First-principles data

Ca3Sc8In3S16 (C2/m), (20-3) surface by r2SCAN+rVV10 → surface energy γ 0.5 J/m2
SnTaS4 (P3m1), (01-13) surface by r2SCAN → surface energy γ 0.3 J/m2
LiAg$_4$F$_5$ (lithium silver fluoride) (I4), (130) slab by r2SCAN → surface energy γ 0.4 J/m2
Sc-Nb-Fe-Al compound ScNbFeAl$_3$ (R$\bar{3}$m), (01$\bar{1}$8) slab by r2SCAN → surface energy γ 1.9 J/m2
Sr$_2$Zn$_3$O$_5$ (strontium zinc oxide) (Immm), (001) slab by r2SCAN → surface energy γ 1.0 J/m2
TiC (titanium carbide) (P6$_3$/mmc), (20$\bar{2}$1) slab by r2SCAN → surface energy γ 2.4 J/m2 [experiment: TiC (Fm-3m): mean surface energy 1.19 J/m² (polycrystal)]
AlRhF$_6$ (aluminum rhodium fluoride) (R$\bar{3}$), (01$\bar{1}$5) slab by r2SCAN (remark: may be polar) → surface energy γ 1.4 J/m2
V-Ni-Pt compound VNiPt (Ama2), (113) slab by r2SCAN → surface energy γ 2.4 J/m2
TiNbGaGe$_3$ (titanium niobium gallium germanide) (C2), (110) slab by r2SCAN → surface energy γ 1.5 J/m2
Mn$_{13}$Ge$_2$I$_{24}$(0001) surface (P$\bar{3}$1c) by r2SCAN+U+rVV10 → surface energy γ 0.1 J/m2
CuZnGaO$_2$(SO$_4$) (Cc), (100) slab by r2SCAN (remark: may be polar) → surface energy γ 0.3 J/m2
Pt-In compound Pt$_5$In$_3$ (Cmmm), (221) slab by r2SCAN → surface energy γ 1.1 J/m2